## HgGa2S4 (space group P-42m)
DFT (r2SCAN) results
ΔHf: -0.68 eV per atom

## MgSn2SSe2 (space group P-3m1)
PET-OMat-S (machine-learned potential) results
ΔHf: -0.67 eV per atom